Formula & Case & Method & Remark & Adsorption energy relative to half a free dimethylaluminum chloride molecule, [AlMe2Cl]2 [eV] \\
\hline
AlMe2Cl adsorbed on bare diamond(100), with symmetric dimers (2×1) & 0.99 intact molecules per nm² & r²SCAN+rVV10 & this method missed its lab check; partly dissociated, with a bond stretched by over 18%; at best metastable, as a reacted form is lower in r2SCAN+rVV10 & -0.91 \\